First-principles data

NaHSO4 (P21/c) was studied in SCAN (remark: doubtful: it includes the strain energy of another functional's geometry), where its formation energy equals -1.70 eV/atom. Measurements on NaHSO4 (P-1) find a formation enthalpy of -1125.5 kJ/mol, or -1.6664 eV/atom (298 K).

Within LDA, WGe (Pmma) (remark: doubtful: it includes the strain energy of another functional's geometry) is found to have a formation energy of 0.33 eV/atom.

Within PET-MAD-S 1.6 (machine-learned potential), ScKF<sub>4</sub> (I-4m2) is found to have a formation energy of -3.74 eV/atom.

Within PBEsol, Sn<sub>2</sub>NiCu<sub>4</sub>Ag (R3m) is found to have a formation energy of 0.02 eV/atom.

Within AM05, Cr<sub>3</sub>TiN<sub>4</sub> (Pm-3m) is found to have a formation energy of -0.74 eV/atom.

Within MACE-MPA-0+D3(BJ) (machine-learned potential), CuPO<sub>2</sub>H<sub>2</sub> (C2/m) is found to have a formation energy of -0.84 eV/atom.

Within SevenNet-l3i5 (machine-learned potential), NbTaAl<sub>2</sub>O<sub>8</sub> (Cm) is found to have a formation energy of -2.85 eV/atom.

Within PBE, Mo<sub>2</sub>Ta (I4/mmm) is found to have a formation energy of -0.17 eV/atom.

ordered GeS0.25Se0.25Te0.5 (Pm) was studied in PBE (remark: doubtful: it includes the strain energy of another functional's geometry), where its formation energy equals -0.12 eV/atom.

PtSbSe3 (C2/m) was studied in PBEsol (remark: doubtful: it includes the strain energy of another functional's geometry), where its formation energy equals -0.22 eV/atom.

Within LDA, Zr3Ge2SiN8 (Pm) (remark: doubtful: it includes the strain energy of another functional's geometry) is found to have a formation energy of -1.09 eV/atom.

Within PET-MAD-S 1.6 (machine-learned potential), PtLi<sub>2</sub> (P6/mmm) is found to have a formation energy of -0.56 eV/atom.

Within LDA, SnZnO<sub>2</sub> (P4mm) (remark: doubtful: it includes the strain energy of another functional's geometry) is found to have a formation energy of -1.33 eV/atom.

Within PET-OMAD-S (machine-learned potential), Al3GaPAs3 (Pmm2) is found to have a formation energy of -0.42 eV/atom.

NbInO<sub>4</sub> (Cmmm) was studied in PBE (remark: doubtful: it includes the strain energy of another functional's geometry), where its formation energy equals -2.10 eV/atom.

Within LDA, IrTa<sub>2</sub>ZrSi<sub>4</sub> (Pm) (remark: doubtful: it includes the strain energy of another functional's geometry) is found to have a formation energy of -0.51 eV/atom.

Within PBE, ordered Cd<sub>0.8</sub>Mg<sub>0.2</sub>Te (Imm2) is found to have a formation energy of -0.55 eV/atom.

Cu<sub>2</sub>Sc (I4<sub>1</sub>/amd) was studied in PET-OMat-S (machine-learned potential), where its formation energy equals -0.14 eV/atom.

Within rev-vdW-DF2, 1T-CrS<sub>2</sub> is found to have a formation energy of -0.69 eV/atom.

cristobalite-type AlPO4 (I-4) was studied in PBE, where its formation energy equals -2.67 eV/atom. As measured, AlPO4 (phase not stated) has a formation enthalpy of -1733.8 kJ/mol (single crystal, 298 K).

Within PBEsol, AlGa<sub>3</sub>In<sub>2</sub>Sb<sub>6</sub> (Cm) is found to have a formation energy of -0.08 eV/atom.

NbScSr<sub>2</sub>O<sub>6</sub> (P4/mmm) was studied in r²SCAN, where its formation energy equals -3.36 eV/atom.

Zr<sub>4</sub>C<sub>3</sub>N (Pm-3m) was studied in PET-OMat-S (machine-learned potential), where its formation energy equals -1.19 eV/atom.

SrBaOTe (P4/mmm) was studied in MACE-MPA-0+D3(BJ) (machine-learned potential), where its formation energy equals -1.83 eV/atom.

Sr<sub>2</sub>TlAsCl<sub>2</sub> (P-6m2) was studied in revPBE, where its formation energy equals -1.52 eV/atom.

Si<sub>3</sub>V<sub>2</sub>CN<sub>4</sub> (R-3m) was studied in PET-OMat-S (machine-learned potential), where its formation energy equals -0.36 eV/atom.

Within PBE, Al<sub>2</sub>Ru<sub>3</sub>Cu (P-3m1) is found to have a formation energy of -0.27 eV/atom.

Within BLYP, ordered Sc<sub>0.5</sub>In<sub>0.5</sub>N (P3m1) (remark: doubtful: it includes the strain energy of another functional's geometry) is found to have a formation energy of -1.00 eV/atom.

Within SevenNet-l3i5 (machine-learned potential), HfZrN2 (P4/mmm) is found to have a formation energy of -1.75 eV/atom.

VNb<sub>4</sub>N<sub>5</sub> (P-6m2) was studied in LDA, where its formation energy equals -1.54 eV/atom.

AlHfB<sub>4</sub> (Pmmm) was studied in RPBE (remark: doubtful: it includes the strain energy of another functional's geometry), where its formation energy equals -0.45 eV/atom.

TiCoRuSi<sub>6</sub> (I4mm) was studied in PET-OMat-S (machine-learned potential), where its formation energy equals -0.34 eV/atom.